Computed values

[PBEsol ΔSCF on r²SCAN+rVV10 geometries] silanol-terminated SiO2 (α-cristobalite, (101) face) with 4.9 single ≡Si–OH sites per nm², C atom (in a molecule with no bond to the surface; bonded to H and 2 C; one of 3 alike) of intact adsorbed pyridine, adsorbed at a surface density of 0.61 × 10¹⁴ per cm² (remark: not checked against measurements): core-level C 1s binding-energy shift (relative to C bonded to H and 2 C in gaseous pyridine, 1.39 and 1.39 Å from its heavy neighbours) = 0.04 eV